Compound, Case, Theory, Smallest bond length between N of the adsorbate and Ni of the surface [angstrom], Maximum C-N bond length within the adsorbate [angstrom], Intramolecular C–C bond length of the adsorbed species [angstrom]
Me-amd adsorbed on Ni(111), "Me-amd: N,N'-dimethylacetamidinate", rev-vdW-DF2, 1.91, 1.47, 1.50